Simulation summary

formula, symmetry, system, theory, formation energy [eV]
SnZn₂GeO₆, R3, "point defect Ge_Sn (q = 0), 40-atom supercell, elemental reference states", PET-OMat-S+D3(BJ) (machine-learned potential), -0.05
Mo₂WSi₆, C222, "point defect V_Mo (q = 0), 36-atom supercell, elemental reference states", DFT-LDA, 3.06